Formula  Space group  System  Functional  Remark  Only stable charge [e]
wurtzite GaN  P63mc  Mg on Ga's site next to Si on Ga's site  HSE  shallow levels aren't counted  0
ZnO  -  S(O)-Ga(Zn) complex  HSE  shallow levels aren't counted  1
zinc-blende GaAs  F-43m  Si on As's site next to interstitial H  HSE  shallow levels aren't counted  0
Si  -  F(i)-B(Si) complex  HSE  shallow levels aren't counted  0